SrSeS in Cc; PBE+D3(BJ); enthalpy of formation -1.46 eV atom⁻¹
AlPb2NbO6 in Pmm2; MACE-MPA-0 (machine-learned potential); enthalpy of formation -2.24 eV atom⁻¹
TaNbB2 in Cc; rSCAN (remark: doubtful: it includes the strain energy of another functional's geometry); enthalpy of formation -0.87 eV atom⁻¹
CoAl (cobalt aluminide) in R-3m; DFT (PBEsol); enthalpy of formation -0.24 eV atom⁻¹; vs experimental value: CoAl (Pm-3m): formation enthalpy = -110 kJ/mol, or -0.56 eV/atom
InGa3S4 in P3m1; rev-vdW-DF2; enthalpy of formation -0.68 eV atom⁻¹
LiCaAlP2 in Pmmm; DFT (r2SCAN) (remark: doubtful: it includes the strain energy of another functional's geometry); enthalpy of formation -0.32 eV atom⁻¹
YRu2RhSi2 in Cmmm; PET-OMat-S (machine-learned potential); enthalpy of formation -0.78 eV atom⁻¹
ScTaO4 in C2/c; DFT (r2SCAN); enthalpy of formation -3.43 eV atom⁻¹
W3ReSe2Te6 in Pm; DFT (r2SCAN) (remark: doubtful: it includes the strain energy of another functional's geometry); enthalpy of formation -0.17 eV atom⁻¹
ScZn2SbO6 in Fm-3m; DFT (PBE); enthalpy of formation -1.37 eV atom⁻¹
C11b niobium disilicide; PET-MAD-S 1.6 (machine-learned potential); enthalpy of formation -0.43 eV atom⁻¹; vs experimental value: NbSi2 (P6222): formation enthalpy = -0.477 eV/atom (298 K)
ordered Ta0.25Nb0.75SSe in P3m1; DFT (PBE) (remark: doubtful: it includes the strain energy of another functional's geometry); enthalpy of formation -0.93 eV atom⁻¹
alpha-cristobalite silica; DFT (PBE); enthalpy of formation -2.77 eV atom⁻¹; vs experimental value: formation enthalpy = -909 kJ/mol (α-cristobalite, 298 K)
MgCr4Se8 in R3m; DFT (r2SCAN) (remark: doubtful: it includes the strain energy of another functional's geometry); enthalpy of formation -0.81 eV atom⁻¹
W4Se5Te3 in P3m1; DFT (LDA) (remark: doubtful: it includes the strain energy of another functional's geometry); enthalpy of formation -0.13 eV atom⁻¹
ordered Mo2Se0.5S0.5 in P-3m1; r2SCAN+rVV10 (remark: doubtful: it includes the strain energy of another functional's geometry); enthalpy of formation 0.10 eV atom⁻¹